First-principles data

## Ba₃CaPdO₆ in R3̄c
r2SCAN results
bulk modulus: 102 GPa

## RbEuO₂ in R3̄m
r2SCAN results
bulk modulus: 78 GPa

## YNb₂Co₂ in I4/mmm
r2SCAN results
bulk modulus: 139 GPa

## Ba₂BiAs₂ in Immm
r2SCAN+rVV10 results
bulk modulus: 45 GPa

## CaLaCo4As4 in P4/mmm
r2SCAN results
bulk modulus: 95 GPa

## CuPdO₂ in Pmna
r2SCAN results
bulk modulus: 174 GPa

## AuGe₂SiP₄ in Fmm2
r2SCAN results
bulk modulus: 79 GPa

## Ni3Rh4Ir2 in C2/m
r2SCAN results
bulk modulus: 262 GPa

## HfZrPd₄Al₂ in P6̄m2
r2SCAN results
bulk modulus: 162 GPa

## LaY₂In₂ in P4/mbm
r2SCAN results
bulk modulus: 52 GPa

## AgMnIn₂Te₄ in Fmm2
r2SCAN+rVV10 results
bulk modulus: 34 GPa

## CoZn₆ in Cmmm
r2SCAN results
bulk modulus: 100 GPa

## RhPdPt₂ in P4/mmm
r2SCAN results
bulk modulus: 232 GPa

## rock-salt AgCl in Fm-3m
r2SCAN results
bulk modulus: 50 GPa
experiment: bulk modulus 43.4 GPa (295 K, calculated from measured elastic constants)

## CoTaTe₂ in P3m1
r2SCAN+rVV10 results
bulk modulus: 51 GPa

## Ti₂Pd₃ in Cmcm
r2SCAN results
bulk modulus: 171 GPa